Relaxed structures from a DFT study of interstitial H near the interface of Al2O3 on cation-terminated In0.5Ga0.5As(001)

They can include metastable forms and reference structures, such as a clean host or a free molecule. Learned potentials proposed many of the starting structures, and made any amorphous part.

A periodic cell (Al58As48Ga28H3In28O98, charge +1), relaxed in r2SCAN:
263
Lattice="11.849 0 0 0 11.7451 0 0.4268 0.5867 31.418" pbc="T T T"
In 6.527 5.64 0.019
In 0.467 0.119 0.063
Ga 9.097 3.146 0.104
O 7.9 10.617 0.141
Ga 2.671 3.316 0.242
In 11.444 6.609 0.28
In 6.147 0.07 0.471
Ga 2.911 9.17 0.855
Ga 8.99 9.286 0.857
As 4.404 4.733 1.516
As 7.672 1.813 1.668
As 10.277 4.709 1.663
As 7.556 7.466 1.745
As 1.706 1.661 1.824
As 1.569 7.46 1.833
As 10.574 10.777 1.894
As 4.44 10.617 2.005
In 0.072 3.209 3.116
In 5.949 3.266 3.082
Ga 9.048 0.361 3.229
Ga 3.133 6.072 3.188
Ga 8.906 6.067 3.243
In 6.021 8.953 3.282
In 0.109 9.107 3.321
Ga 3.032 0.336 3.394
As 1.726 4.613 4.627
As 7.672 10.521 4.62
As 4.497 1.78 4.716
As 10.346 1.824 4.718
As 7.556 4.614 4.699
As 4.371 7.57 4.734
As 10.331 7.554 4.675
As 1.722 10.527 4.799
In 6.075 0.223 6.123
In 0.135 6.101 6.104
Ga 8.994 9.052 6.126
In 11.923 0.289 6.164
Ga 3.075 3.194 6.152
Ga 8.959 3.207 6.184
In 6.013 6.117 6.175
Ga 3.066 9.052 6.228
As 1.716 1.726 7.628
As 7.637 1.692 7.643
As 4.425 4.639 7.643
As 10.375 4.657 7.612
As 1.696 7.555 7.643
As 7.63 7.601 7.62
As 4.472 10.523 7.632
As 10.346 10.514 7.613
Ga 3.084 0.238 9.067
Ga 9.001 0.22 9.098
In 6.032 3.166 9.093
In 11.954 3.177 9.098
Ga 3.07 6.093 9.095
Ga 9.02 6.128 9.057
In 11.93 9.032 9.076
In 6.043 9.052 9.117
As 7.669 4.651 10.523
As 1.703 10.5 10.514
As 4.446 1.684 10.56
As 10.382 1.673 10.571
As 1.698 4.65 10.578
As 4.454 7.535 10.562
As 10.37 7.55 10.581
As 7.652 10.501 10.595
Ga 3.043 9.005 11.947
In 6.078 0.262 12.044
Ga 3.067 3.153 11.985
Ga 9.021 3.183 11.986
In 6.107 6.106 12.028
Ga 9.001 8.999 12.04
In 11.977 11.929 12.033
In 11.975 6.107 12.081
As 4.492 4.588 13.426
As 4.424 10.448 13.37
As 1.713 1.697 13.476
As 7.677 1.774 13.496
As 10.39 4.591 13.529
As 1.708 7.621 13.544
As 10.375 10.439 13.507
As 7.68 7.542 13.58
Ga 3.159 6.085 14.819
Ga 3.108 11.913 14.804
In 6.002 9.076 14.906
Ga 9.032 11.983 14.878
In 11.931 3.076 15.015
In 6.017 3.163 15.004
Ga 9.041 6.009 15.036
In 11.881 8.983 15.092
As 4.578 1.404 16.328
As 1.934 4.506 16.258
As 7.507 10.707 16.289
As 4.514 7.468 16.382
As 1.68 10.628 16.374
As 10.392 1.53 16.512
As 7.676 4.531 16.536
As 10.415 7.381 16.651
Ga 2.912 8.884 17.502
Ga 8.814 9.098 17.522
Ga 3.146 2.808 17.626
In 6.49 6.459 17.815
In 0.596 5.911 17.9
Ga 8.931 2.845 17.996
In 0.426 0.475 18.083
O 1.474 7.864 18.225
In 6.2 0.407 18.26
O 7.434 8.185 18.458
O 1.618 2.165 18.567
O 7.895 1.551 18.939
O 4.356 3.365 18.932
H 9.734 3.724 18.991
O 3.463 9.724 19.149
O 8.797 10.226 19.094
O 4.345 0.76 19.548
O 3.396 6.066 19.502
O 0.701 4.731 19.703
Al 0.8 8.32 19.74
Al 4.6 4.873 19.771
O 6.095 5.857 19.802
H 3.056 9.121 19.834
Al 7.343 9.356 19.814
O 5.991 10.481 19.796
O 11.253 9.298 19.866
Al 1.165 3.037 20.033
O 11.696 11.742 20.02
Al 10.151 10.742 20.159
Al 4.296 10.906 20.246
Al 4.402 2.287 20.556
O 11.787 7.099 20.687
Al 8.027 1.536 20.764
O 11.497 2.57 20.799
O 2.235 8.361 20.843
O 6.289 2.255 20.901
Al 3.117 6.828 20.997
O 9.6 0.582 21.112
O 2.606 2.986 21.061
Al 0.446 5.549 21.242
O 7.18 8.258 21.237
O 4.758 4.068 21.368
Al 6.204 6.749 21.365
O 8.573 3.164 21.502
Al 10.843 8.479 21.5
O 9.453 9.709 21.505
Al 11.45 0.911 21.655
O 3.258 10.622 21.773
Al 10.304 3.331 21.931
Al 6.724 3.742 21.921
O 7.374 11.991 21.943
O 2.116 5.691 21.955
O 4.553 6.989 21.977
O 4.331 1.178 22.13
O 10.926 4.977 22.208
O 1.282 0.951 22.388
Al 3.078 4.118 22.425
O 6.922 5.492 22.385
Al 2.144 9.305 22.416
O 9.802 7.483 22.538
O 0.321 9.157 22.511
Al 6.005 1.135 22.626
Al 8.384 8.643 22.589
Al 8.987 11.518 22.819
Al 2.894 12.108 22.828
O 10.867 11.497 23.044
O 11.042 2.349 23.218
O 6.521 2.744 23.368
Al 10.253 6.083 23.503
O 1.611 3.793 23.591
O 2.843 8.123 23.572
O 4.16 4.788 23.692
Al 1.081 2.095 23.791
Al 3.8 6.596 23.827
O 8.515 10.035 23.758
O 8.85 1.226 23.941
O 7.564 7.745 23.907
Al 11.837 10.316 23.85
O 1.836 10.392 24.029
Al 7.233 6.042 24.085
O 2.834 1.329 24.343
O 8.932 5.231 24.254
O 6.176 0.504 24.383
O 11.749 6.404 24.418
Al 7.344 1.818 24.611
Al 1.18 5.149 24.725
O 5.286 6.85 24.728
Al 10.329 1.708 24.89
Al 2.412 9.007 25.059
O 12.112 1.465 25.216
Al 5.04 4.641 25.238
O 2.627 5.992 25.235
Al 8.168 8.982 25.168
O 11.034 9.602 25.235
O 6.793 4.805 25.264
O 6.355 9.584 25.431
O 9.486 7.608 25.573
Al 8.545 4.172 25.715
Al 11.406 7.813 25.71
O 10.256 3.392 25.76
Al 3.704 1.475 25.89
Al 5.408 8.188 25.91
Al 6.082 11.264 25.862
O 4.638 3.032 25.963
O 7.843 2.553 26.078
O 1.254 8.353 26.182
O 3.732 8.782 26.176
O 9.758 0.526 26.261
O 1.048 4.33 26.298
O 4.573 11.818 26.546
O 8.605 9.734 26.743
Al 10.293 10.541 26.719
Al 0.745 1.075 26.84
O 4.536 5.372 26.888
Al 2.631 5.128 27.022
O 11.159 6.587 27.045
O 2.401 1.509 27.122
Al 11.427 3.696 27.087
Al 9.393 6.672 27.069
O 6.603 7.484 27.072
O 12.102 11.201 27.062
O 6.951 12.085 27.209
O 8.746 5.058 27.261
Al 8.472 1.294 27.368
Al 2.611 8.128 27.573
Al 4.868 3.678 27.737
O 11.551 2.095 27.857
O 1.932 6.486 27.966
Al 5.62 6.343 28.111
Al 7.647 8.848 28.07
O 3.114 3.83 28.205
O 10.84 9.463 28.213
Al 12.126 6.228 28.448
O 4.19 7.589 28.36
Al 5.431 12.126 28.373
O 4.923 2.109 28.471
O 8.826 2.675 28.541
O 6.284 4.625 28.457
O 8.88 7.475 28.485
O 6.075 9.717 28.458
Al 12.224 10.437 28.621
Al 8.028 4.228 28.725
O 11.771 4.516 28.683
O 1.974 9.548 28.668
Al 3.09 1.969 28.763
O 9.25 12.054 28.805
Al 10.56 1.437 29.223
O 3.725 11.917 29.154
Al 5.196 8.569 29.428
Al 10.014 8.488 29.475
O 8.457 9.512 29.548
O 6.181 7.113 29.738
O 11.451 7.198 29.683
O 11.756 11.795 29.714
Al 3.032 10.484 29.761
Al 8.096 11.174 29.801
O 6.539 12.043 29.84
O 1.723 2.146 29.912
Al 0.645 3.554 30.025
O 8.328 4.754 30.438
O 10.897 2.697 30.565
O 4.173 9.376 30.578
H 4.128 3.262 30.675
O 1.5 4.664 31.072
O 10.482 8.823 31.192
O 2.135 10.777 31.243

A periodic cell (Al58As48Ga28H3In28O98, charge +1), relaxed in r2SCAN:
263
Lattice="11.849 0 0 0 11.7451 0 0.4268 0.5867 31.418" pbc="T T T"
In 6.541 5.632 0.018
In 0.479 0.105 0.064
Ga 9.111 3.134 0.105
O 7.905 10.6 0.136
Ga 2.682 3.309 0.246
In 11.442 6.609 0.277
In 6.151 0.059 0.459
Ga 2.93 9.163 0.86
Ga 8.997 9.278 0.86
As 4.403 4.744 1.519
As 7.666 1.811 1.662
As 10.275 4.712 1.665
As 7.554 7.47 1.749
As 1.7 1.664 1.829
As 1.565 7.465 1.834
As 10.571 10.78 1.895
As 4.443 10.627 2.008
In 0.071 3.22 3.12
In 5.944 3.271 3.078
Ga 9.042 0.369 3.228
Ga 3.126 6.084 3.191
Ga 8.903 6.075 3.245
In 6.021 8.964 3.286
In 0.107 9.114 3.323
Ga 3.029 0.348 3.396
As 1.71 4.636 4.637
As 7.658 10.543 4.628
As 4.483 1.801 4.721
As 10.33 1.844 4.718
As 7.541 4.631 4.697
As 4.356 7.595 4.736
As 10.317 7.573 4.68
As 1.709 10.548 4.8
In 6.057 0.248 6.131
In 0.116 6.126 6.117
Ga 8.979 9.077 6.13
In 11.908 0.313 6.16
Ga 3.059 3.22 6.156
Ga 8.941 3.231 6.185
In 5.996 6.139 6.169
Ga 3.051 9.082 6.231
As 7.61 1.73 7.649
As 1.69 1.758 7.63
As 4.402 4.677 7.645
As 10.341 4.689 7.622
As 1.673 7.598 7.648
As 7.602 7.632 7.618
As 4.441 10.563 7.644
As 10.324 10.551 7.615
Ga 3.054 0.286 9.082
Ga 8.976 0.261 9.097
In 6.007 3.21 9.1
In 11.926 3.21 9.098
Ga 3.043 6.135 9.096
Ga 8.979 6.165 9.066
In 6.011 9.082 9.113
In 11.912 9.082 9.082
As 1.661 10.565 10.538
As 10.341 1.725 10.578
As 4.405 1.752 10.573
As 1.664 4.699 10.57
As 7.615 4.708 10.551
As 4.418 7.58 10.572
As 10.34 7.597 10.571
As 7.614 10.545 10.582
Ga 3.007 9.058 11.949
In 6.044 0.316 12.026
Ga 3.027 3.231 12.004
Ga 8.982 3.24 11.995
Ga 8.966 9.047 12.015
In 11.937 0.263 12.062
In 6.033 6.146 12.073
In 11.931 6.146 12.07
As 4.387 10.515 13.359
As 1.655 1.812 13.498
As 7.625 1.832 13.489
As 10.361 4.639 13.542
As 4.392 4.672 13.507
As 1.668 7.652 13.53
As 10.304 10.502 13.495
As 7.663 7.589 13.569
Ga 3.073 12.015 14.763
Ga 8.989 0.318 14.881
Ga 3.016 6.136 14.942
In 6.011 9.16 14.861
In 5.954 3.202 15.002
Ga 9.002 6.045 15.039
In 11.816 8.999 15.013
In 11.939 3.226 15.1
As 1.569 10.697 16.243
As 4.473 1.5 16.347
As 7.444 10.807 16.29
As 4.528 7.581 16.358
As 10.366 1.601 16.497
As 7.636 4.552 16.526
As 1.706 4.762 16.523
As 10.347 7.49 16.654
Ga 3.023 9.165 17.365
Ga 8.745 9.177 17.485
Ga 3.034 2.953 17.619
In 6.455 6.476 17.793
In 0.393 0.511 18.043
Ga 8.885 2.853 17.998
In 6.092 0.444 18.273
In 12.046 6.139 18.321
O 1.816 7.768 18.308
O 7.391 8.206 18.387
O 1.613 2.132 18.588
H 2.529 7.107 18.672
O 7.864 1.533 18.923
O 4.298 3.408 18.93
H 9.668 3.755 18.997
O 2.864 10.026 19.079
O 8.766 10.214 19.108
O 3.388 6.161 19.518
O 4.346 0.748 19.596
Al 1.43 9.008 19.605
O 11.567 9.312 19.733
O 5.751 10.293 19.672
O 0.738 4.631 19.76
Al 4.576 4.905 19.776
O 6.068 5.886 19.784
Al 7.244 9.337 19.76
O 11.701 11.748 19.989
Al 1.161 2.959 20.078
Al 10.225 10.656 20.11
Al 4.08 10.836 20.155
O 11.793 6.945 20.445
Al 4.391 2.301 20.569
Al 8.034 1.504 20.742
O 11.473 2.507 20.812
O 6.293 2.27 20.884
O 2.302 8.347 20.973
O 9.593 0.5 21.109
O 2.609 2.948 21.092
Al 3.138 6.851 21.085
O 7.236 8.241 21.185
Al 0.488 5.514 21.255
Al 11.05 8.344 21.31
O 4.738 4.087 21.358
Al 6.242 6.746 21.367
O 9.655 9.521 21.355
O 8.598 3.119 21.501
Al 11.444 0.861 21.653
O 3.225 10.65 21.794
Al 6.767 3.719 21.914
O 7.357 11.968 21.911
Al 10.324 3.3 21.953
O 2.149 5.669 21.986
O 4.604 6.949 22.014
O 4.332 1.243 22.161
O 10.99 4.921 22.24
O 1.276 0.94 22.39
Al 3.099 4.092 22.447
O 6.964 5.463 22.356
O 9.952 7.405 22.463
Al 8.551 8.565 22.477
O 0.37 9.088 22.481
Al 2.188 9.286 22.491
Al 6.005 1.122 22.62
Al 8.995 11.536 22.812
Al 2.907 12.144 22.808
O 10.878 11.454 23.031
O 11.043 2.319 23.245
O 6.543 2.725 23.361
Al 10.305 6.048 23.504
O 1.637 3.76 23.611
O 2.909 8.102 23.631
O 8.591 9.982 23.633
O 4.194 4.757 23.714
Al 1.075 2.07 23.802
O 7.66 7.705 23.81
Al 11.822 10.23 23.809
O 8.855 1.201 23.95
Al 3.852 6.569 23.864
Al 7.274 6.02 24.061
O 1.81 10.329 24.069
O 8.97 5.191 24.239
O 6.192 0.481 24.373
O 2.831 1.292 24.358
O 11.791 6.37 24.438
Al 7.348 1.802 24.615
Al 1.216 5.119 24.741
O 5.356 6.843 24.723
Al 10.341 1.686 24.908
Al 2.428 8.983 25.104
Al 8.216 8.954 25.079
O 12.121 1.453 25.236
Al 5.082 4.583 25.245
O 6.829 4.779 25.245
O 11.046 9.553 25.228
O 2.663 5.961 25.258
O 6.396 9.555 25.375
O 9.508 7.562 25.548
Al 8.571 4.15 25.71
Al 11.434 7.772 25.713
O 10.274 3.368 25.777
Al 6.109 11.229 25.848
Al 3.721 1.436 25.892
Al 5.438 8.178 25.903
O 4.676 2.983 25.97
O 7.862 2.531 26.079
O 1.273 8.315 26.219
O 3.76 8.754 26.21
O 9.774 0.499 26.263
O 1.076 4.302 26.313
O 4.596 11.775 26.537
O 8.622 9.703 26.683
Al 10.314 10.508 26.701
Al 0.765 1.044 26.847
O 4.571 5.334 26.885
Al 2.658 5.099 27.033
O 2.423 1.478 27.128
Al 11.452 3.667 27.094
Al 9.406 6.65 27.056
O 11.171 6.558 27.052
O 6.61 7.469 27.076
O 12.121 11.169 27.059
O 6.973 12.054 27.197
O 8.753 5.04 27.258
Al 8.488 1.272 27.37
Al 2.629 8.089 27.6
Al 4.896 3.643 27.747
O 11.574 2.067 27.867
O 1.949 6.446 27.987
Al 7.656 8.838 28.028
Al 5.636 6.32 28.117
O 3.144 3.798 28.211
O 10.842 9.446 28.208
O 4.2 7.545 28.391
O 6.067 9.705 28.419
Al 5.444 12.078 28.36
O 4.945 2.069 28.473
O 8.841 2.657 28.542
O 6.301 4.601 28.472
Al 12.137 6.202 28.456
O 8.889 7.465 28.462
Al 12.233 10.41 28.621
Al 8.048 4.211 28.726
O 11.78 4.49 28.69
O 1.981 9.515 28.686
Al 3.112 1.937 28.765
O 9.263 12.039 28.811
O 3.736 11.886 29.147
Al 10.576 1.414 29.229
Al 5.216 8.555 29.423
Al 10.01 8.473 29.463
O 8.451 9.499 29.517
O 6.213 7.107 29.736
O 11.455 7.184 29.681
O 11.769 11.769 29.717
Al 3.042 10.46 29.766
Al 8.108 11.157 29.797
O 6.545 12.01 29.833
O 1.745 2.124 29.918
Al 0.661 3.53 30.028
O 8.348 4.745 30.438
O 10.912 2.675 30.573
O 4.197 9.363 30.582
H 4.151 3.25 30.695
O 1.512 4.647 31.071
O 10.472 8.813 31.182
O 2.153 10.768 31.249

A periodic cell (Al58As48Ga28H3In28O98, net moment 1 μB), relaxed in r2SCAN:
263
Lattice="11.849 0 0 0 11.7451 0 0.4268 0.5867 31.418" pbc="T T T"
In 6.54 5.628 0.024
In 0.473 0.111 0.066
Ga 9.108 3.134 0.106
O 7.891 10.598 0.137
Ga 2.676 3.308 0.243
In 11.444 6.606 0.279
In 6.146 0.065 0.459
Ga 2.924 9.171 0.867
Ga 8.989 9.278 0.855
As 4.399 4.74 1.514
As 7.664 1.812 1.662
As 10.273 4.712 1.665
As 7.55 7.468 1.748
As 1.697 1.667 1.829
As 1.563 7.467 1.833
As 10.565 10.78 1.889
As 4.44 10.632 2.011
In 0.069 3.221 3.122
In 5.94 3.271 3.079
Ga 9.039 0.368 3.226
Ga 3.124 6.08 3.187
Ga 8.901 6.076 3.246
In 6.019 8.964 3.285
In 0.1 9.116 3.32
Ga 3.024 0.351 3.398
As 1.71 4.637 4.633
As 7.657 10.541 4.623
As 4.482 1.801 4.719
As 10.329 1.842 4.712
As 7.539 4.631 4.692
As 4.353 7.589 4.726
As 10.316 7.573 4.676
As 1.704 10.549 4.793
In 6.058 0.245 6.13
In 0.117 6.127 6.116
Ga 8.978 9.077 6.13
In 11.907 0.314 6.161
Ga 3.059 3.22 6.157
Ga 8.942 3.23 6.18
In 5.995 6.139 6.168
Ga 3.046 9.076 6.22
As 7.614 1.729 7.638
As 1.69 1.758 7.623
As 4.404 4.676 7.641
As 10.343 4.687 7.611
As 1.669 7.602 7.642
As 7.601 7.631 7.611
As 4.442 10.547 7.623
As 10.325 10.55 7.61
Ga 3.058 0.27 9.061
Ga 8.98 0.264 9.095
In 6.015 3.208 9.097
In 11.927 3.213 9.098
Ga 3.043 6.139 9.09
Ga 8.986 6.165 9.06
In 6.007 9.077 9.112
In 11.907 9.081 9.09
As 4.413 1.726 10.536
As 7.633 4.702 10.538
As 1.665 10.566 10.527
As 10.348 1.724 10.573
As 1.663 4.71 10.557
As 4.418 7.575 10.566
As 10.335 7.594 10.57
As 7.613 10.544 10.564
Ga 2.998 9.051 11.947
In 6.055 0.317 12.018
Ga 3.036 3.213 11.955
Ga 8.999 3.243 12.006
Ga 8.953 9.049 12.014
In 11.944 0.262 12.067
In 6.041 6.129 12.059
In 11.946 6.161 12.083
As 4.386 10.523 13.337
As 4.414 4.621 13.448
As 1.66 1.839 13.472
As 7.645 1.819 13.487
As 10.371 4.655 13.547
As 1.679 7.668 13.541
As 10.306 10.498 13.478
As 7.645 7.585 13.56
Ga 3.075 0.291 14.737
In 6.04 9.213 14.842
Ga 9.026 0.322 14.895
Ga 3.108 6.135 14.897
In 5.95 3.174 14.989
In 11.786 8.991 15.028
In 11.96 3.251 15.114
Ga 9.024 6.083 15.056
As 1.529 10.767 16.162
As 4.497 1.46 16.343
As 7.51 10.793 16.304
As 10.383 1.624 16.502
As 7.648 4.526 16.492
As 1.817 4.74 16.484
As 10.393 7.446 16.675
As 4.693 7.915 16.688
Ga 2.773 9.157 17.395
Ga 8.8 9.143 17.52
Ga 3.083 2.924 17.63
H 5.354 8.944 17.658
In 6.553 6.415 17.856
In 0.414 0.52 18.038
Ga 8.877 2.834 18.003
O 1.492 8.037 18.167
In 6.108 0.393 18.286
In 0.514 6.193 18.294
O 7.515 8.134 18.473
O 1.633 2.146 18.59
O 7.863 1.513 18.935
O 4.356 3.345 18.945
H 9.622 3.742 19.019
O 2.764 10.082 19.102
O 8.761 10.226 19.129
O 3.394 6.04 19.516
O 4.363 0.71 19.604
Al 1.343 9 19.62
O 5.749 10.251 19.683
O 0.745 4.651 19.769
Al 4.601 4.853 19.79
O 6.105 5.83 19.823
Al 7.267 9.319 19.794
O 11.493 9.364 19.852
O 11.679 11.789 19.97
Al 1.174 2.981 20.074
Al 10.205 10.678 20.145
Al 4.047 10.798 20.143
O 11.821 6.994 20.484
Al 4.402 2.26 20.577
Al 8.038 1.496 20.756
O 11.49 2.528 20.822
O 6.301 2.222 20.907
Al 3.126 6.828 21.003
O 2.3 8.34 20.955
O 9.602 0.519 21.131
O 2.624 2.946 21.088
O 7.211 8.232 21.229
Al 0.484 5.541 21.255
Al 11.017 8.365 21.349
O 4.777 4.04 21.38
Al 6.225 6.73 21.386
O 9.592 9.569 21.424
O 8.592 3.119 21.509
Al 11.451 0.874 21.649
O 3.226 10.631 21.809
Al 10.322 3.306 21.948
Al 6.735 3.708 21.919
O 7.37 11.937 21.922
O 2.151 5.675 21.998
O 4.575 6.94 21.998
O 4.331 1.219 22.175
O 10.985 4.931 22.239
O 1.28 0.937 22.393
Al 3.099 4.091 22.438
O 6.953 5.454 22.382
O 9.918 7.413 22.483
Al 8.514 8.572 22.519
O 0.364 9.07 22.524
Al 2.186 9.262 22.48
Al 6.012 1.102 22.612
Al 9.005 11.503 22.815
Al 2.905 12.12 22.82
O 10.889 11.454 23.04
O 11.04 2.325 23.248
O 6.545 2.709 23.368
Al 10.303 6.046 23.5
O 1.634 3.756 23.611
O 2.907 8.107 23.644
O 4.186 4.755 23.705
O 8.574 9.98 23.691
Al 1.076 2.068 23.8
Al 3.834 6.565 23.814
Al 11.834 10.236 23.826
O 7.633 7.699 23.854
O 8.858 1.18 23.955
Al 7.291 6.002 24.068
O 1.818 10.339 24.079
O 8.976 5.189 24.253
O 6.192 0.468 24.379
O 2.827 1.293 24.364
O 11.782 6.37 24.445
Al 7.352 1.786 24.611
Al 1.211 5.114 24.734
O 5.315 6.814 24.737
Al 10.34 1.678 24.9
Al 8.2 8.947 25.114
Al 2.427 8.986 25.108
O 12.119 1.451 25.237
Al 5.067 4.64 25.247
O 11.046 9.558 25.244
O 6.826 4.785 25.263
O 2.658 5.947 25.26
O 6.377 9.548 25.402
O 9.501 7.569 25.567
Al 8.564 4.142 25.717
Al 11.429 7.773 25.716
O 10.263 3.356 25.783
Al 3.719 1.458 25.89
Al 5.422 8.161 25.902
Al 6.099 11.228 25.854
O 4.657 3.018 25.971
O 7.854 2.522 26.08
O 1.27 8.316 26.224
O 3.754 8.756 26.226
O 9.773 0.496 26.273
O 1.062 4.303 26.313
O 4.593 11.797 26.545
O 8.614 9.701 26.71
Al 10.309 10.506 26.707
Al 0.764 1.046 26.847
O 4.56 5.354 26.909
Al 2.647 5.103 27.026
O 2.419 1.486 27.129
Al 11.444 3.664 27.093
Al 9.403 6.646 27.065
O 11.167 6.56 27.058
O 6.596 7.469 27.088
O 12.12 11.172 27.07
O 6.968 12.049 27.207
O 8.753 5.034 27.265
Al 8.483 1.269 27.37
Al 2.623 8.092 27.606
Al 4.885 3.657 27.743
O 11.571 2.066 27.873
O 1.943 6.448 27.991
Al 7.649 8.831 28.045
Al 5.624 6.326 28.133
O 3.131 3.806 28.214
O 10.841 9.446 28.218
O 4.188 7.553 28.415
O 6.073 9.705 28.449
Al 5.437 12.095 28.36
O 4.939 2.084 28.474
O 8.832 2.654 28.547
O 6.295 4.606 28.481
Al 12.133 6.2 28.457
O 8.883 7.457 28.476
Al 12.229 10.412 28.628
Al 8.04 4.209 28.728
O 11.77 4.489 28.692
O 1.978 9.52 28.697
Al 3.105 1.949 28.764
O 9.255 12.037 28.818
Al 10.569 1.412 29.23
O 3.732 11.896 29.152
Al 5.21 8.559 29.439
Al 10.01 8.469 29.468
O 8.452 9.493 29.532
O 11.451 7.179 29.686
O 11.762 11.77 29.725
O 6.206 7.109 29.75
Al 3.041 10.469 29.77
Al 8.093 11.153 29.795
O 6.538 12.022 29.835
O 1.739 2.127 29.92
Al 0.655 3.531 30.026
O 8.344 4.744 30.441
O 10.907 2.673 30.575
O 4.194 9.374 30.593
H 4.142 3.245 30.691
O 1.504 4.649 31.071
O 10.474 8.811 31.187
O 2.149 10.776 31.254
